First-principles data

am-InGaZnO4, Zn atom (bonded to 4 O; 3.46 Å from the defect) at an O vacancy (charge +2; the missing O was bonded to 1 In and 2 Ga; nearest metals In at 2.1 Å, Ga at 2.6 Å, Ga at 2.7 Å, Ga at 2.8 Å and Zn at 3.0 Å) | HSE06 on r²SCAN geometries (remark: such values missed their lab check; a learned potential made the glass; includes a lasting rearrangement of the glass) | C_Q(⁶⁷Zn) 32.0 MHz